PbBrI (P3m1), +1.6% biaxial strain in the (0001) plane, other dimensions held; r²SCANh; computed direct gap Eg,dir 3.324 eV
Sn₂GeSiO₈ (No. 65); PBE0@PBE; computed direct gap Eg,dir 4.007 eV
Ti₃ZrO₈ (No. 21), strained +3.6% in shear between [100] and [010]; r2SCAN (remark: doubtful: the cells may differ in a second way, such as a distortion that only some of them made, so their differences needn't come from the stated change); hole eff. mass (directional harmonic avg.) 2.624 m0
Re3MoO12 (P4/mmm); PBEsol; average volume per atom 13.4 Å³/atom
Pb₃Ba (No. 166), -2% axial strain in the [0001] direction; LDA; mean strain normal to the load axis 0.579 %
Co₂PdSi₆ (No. 164); PET-OMat-S (machine-learned potential); incompressibility 140 GPa
VCuCsN₂ (No. 115); LAK (remark: doubtful); average volume per atom 18.0 Å³/atom
Al₄IrPt₃ (No. 146), -1% axial strain in the [0001] direction; revPBE; computed band-gap energy 0.00 eV
BiGe2SbS5, sheet; HSEsol; computed band-gap energy 1.02 eV
SnWO5 (I4mm); PBE (remark: doubtful); hole eff. mass (directional harmonic avg.) 1.559 m0
CoPd (No. 166); r²SCAN+rVV10; computed band-gap energy 0.00 eV [lab value: Pd0.5Co0.5 (alloy): band gap 0 eV (metallic, no gap)]
Ag3As (Pmm2), -2% biaxial strain in the (001) plane; optB86b-vdW; average volume per atom 17.5 Å³/atom
BeZnO2 (I-42d); PBE0@PBE; computed direct gap Eg,dir 5.167 eV
ZrHf₂GeO₈ (No. 10), ε_biax = -1.5% in the (001) plane, all other strains zero; MACE-MPA-0 (machine-learned potential); E(ε) − E(0) 7.912 meV atom⁻¹; direction-averaged in-plane stress σip (positive for tension) -7.169 GPa
ZnHgI4 (P-4m2); vdW-DF2; average volume per atom 41.9 Å³/atom
In₂PAs (No. 122); PBEsol; enthalpy of formation -0.20 eV/atom